DFT results

Task: estimate the r2SCAN result for MnCa6N5 in #193.
Answer: one-dimensional rms displacement of Ca atoms at 0 K 0.049 Å, one-dimensional rms displacement of Mn atoms at 0 K 0.039 Å and one-dimensional rms displacement of N atoms at 0 K 0.063 Å

Task: estimate the HSE06 + spin-orbit coupling result for p-type carriers in MgCa3O4 in #47.
Answer: 300 K Seebeck coefficient when doped to 1e+18 carriers per cubic centimeter 632 μV/K, 300 K Seebeck coefficient when doped to 1e+19 carriers per cubic centimeter 435 μV/K, 300 K Seebeck coefficient when doped to 1e+20 carriers per cubic centimeter 248 μV/K and 300 K Seebeck coefficient when doped to 1e+21 carriers per cubic centimeter 100 μV/K